Calculated properties

Task: estimate the HISS result for a vacancy of O next to a vacancy of Zr in HfZrO4 in Pc (on the O site with 2 Hf + 1 Zr neighbours at a mean 2.11 Å, net spin 0 μB at charge +2 and 1 μB at charge +1, in a metastable form at charge +2) (remark: a lower electronic state was found; the host also self-traps holes; such values missed their lab check).
Answer: vertical photoionization energy (hole release from charge +2) 2.39 eV